PBEsol on r2SCAN geometries run on MoC (molybdenum carbide) (space group P-6m2, No. 187), solute Ni atoms, chemical potentials bounded by the elemental phases or spontaneous vacancy formation, competing compounds not considered (remark: not checked against measurements) finished: equilibrium interstitial diffusion activation energy Q in the Mo-rich limit, measured from its lowest-energy site = 4.38 eV, equilibrium interstitial diffusion activation energy Q in the C-rich limit, measured from its lowest-energy site = 4.83 eV